Calculated properties

According to DFT-r2SCAN, Ca2Ir12Si7 in P-6 has a Fermi-level DOS projected onto Ca 3d orbitals (per eV per Ca atom) of 0.12, a Fermi-level DOS projected onto Ir 5d orbitals (per eV per Ir atom) of 0.34 and a Fermi-level DOS projected onto Si 3p orbitals (per eV per Si atom) of 0.13.

According to DFT-r2SCAN, Na3Mn2PuS6 in C2/m has a Fermi-level DOS projected onto Mn 3d orbitals (per eV per Mn atom) of 0.36, a Fermi-level DOS projected onto Pu 6d orbitals (per eV per Pu atom) of 0.042, a Fermi-level DOS projected onto Pu 5f orbitals (per eV per Pu atom) of 0.33 and a Fermi-level DOS projected onto S 3p orbitals (per eV per S atom) of 0.28.

According to DFT-r2SCAN, La2Cr2C2N in C2/m has a Fermi-level DOS projected onto La 5d orbitals (per eV per La atom) of 0.43, a Fermi-level DOS projected onto La 4f orbitals (per eV per La atom) of 0.11, a Fermi-level DOS projected onto Cr 3d orbitals (per eV per Cr atom) of 0.95, a Fermi-level DOS projected onto C 2p orbitals (per eV per C atom) of 0.19 and a Fermi-level DOS projected onto N 2p orbitals (per eV per N atom) of 0.094.

At the DFT-r2SCAN level, ZrAs2 in Pnma shows a Fermi-level DOS projected onto Zr 4d orbitals (per eV per Zr atom) of 0.18, a Fermi-level DOS projected onto As 4s orbitals (per eV per As atom) of 0.011 and a Fermi-level DOS projected onto As 4p orbitals (per eV per As atom) of 0.069.

According to DFT-r2SCAN, Rh2CuZn in Cm has a Fermi-level DOS projected onto Rh 4d orbitals (per eV per Rh atom) of 1.44, a Fermi-level DOS projected onto Cu 3d orbitals (per eV per Cu atom) of 0.36 and a Fermi-level DOS projected onto Zn 3d orbitals (per eV per Zn atom) of 0.016.

At the DFT-r2SCAN level, Ba2MgAg4Ga3 in P-4m2 shows a Fermi-level DOS projected onto Ba 5d orbitals (per eV per Ba atom) of 0.88, a Fermi-level DOS projected onto Ag 4d orbitals (per eV per Ag atom) of 0.086, a Fermi-level DOS projected onto Ga 4s orbitals (per eV per Ga atom) of 0.055 and a Fermi-level DOS projected onto Ga 4p orbitals (per eV per Ga atom) of 1.25.

According to DFT-r2SCAN, La2PtAu3Zn4 in P-4m2 has a Fermi-level DOS projected onto La 5d orbitals (per eV per La atom) of 1.21, a Fermi-level DOS projected onto La 4f orbitals (per eV per La atom) of 0.12, a Fermi-level DOS projected onto Pt 5d orbitals (per eV per Pt atom) of 0.22, a Fermi-level DOS projected onto Au 5d orbitals (per eV per Au atom) of 0.062 and a Fermi-level DOS projected onto Zn 3d orbitals (per eV per Zn atom) of 0.008.

According to DFT-r2SCAN, Y6Ir2In in Immm has a Fermi-level DOS projected onto Y 4d orbitals (per eV per Y atom) of 0.76, a Fermi-level DOS projected onto Ir 5d orbitals (per eV per Ir atom) of 0.17, a Fermi-level DOS projected onto In 5s orbitals (per eV per In atom) of 0.024 and a Fermi-level DOS projected onto In 5p orbitals (per eV per In atom) of 0.29.

According to DFT-r2SCAN, Nb4SnC2S in P-6m2 has a Fermi-level DOS projected onto Nb 4d orbitals (per eV per Nb atom) of 0.60, a Fermi-level DOS projected onto Sn 5s orbitals (per eV per Sn atom) of 0.032, a Fermi-level DOS projected onto Sn 5p orbitals (per eV per Sn atom) of 0.23, a Fermi-level DOS projected onto C 2p orbitals (per eV per C atom) of 0.076 and a Fermi-level DOS projected onto S 3p orbitals (per eV per S atom) of 0.075.

According to DFT-r2SCAN, Er5Si3C in P63/mcm has a Fermi-level DOS projected onto Er 5d orbitals (per eV per Er atom) of 0.66, a Fermi-level DOS projected onto Si 3p orbitals (per eV per Si atom) of 0.62 and a Fermi-level DOS projected onto C 2p orbitals (per eV per C atom) of 0.73.

According to r²SCAN+U, RbSrPu2I8 in P2/m has a Fermi-level DOS projected onto Sr 4d orbitals (per eV per Sr atom) of 0.011, a Fermi-level DOS projected onto Pu 6d orbitals (per eV per Pu atom) of 0.015, a Fermi-level DOS projected onto Pu 5f orbitals (per eV per Pu atom) of 2.97 and a Fermi-level DOS projected onto I 5p orbitals (per eV per I atom) of 0.029.

According to DFT-r2SCAN, Sc2Pd3Si2 in Pbam has a Fermi-level DOS projected onto Sc 3d orbitals (per eV per Sc atom) of 0.42, a Fermi-level DOS projected onto Pd 4d orbitals (per eV per Pd atom) of 0.13 and a Fermi-level DOS projected onto Si 3p orbitals (per eV per Si atom) of 0.28.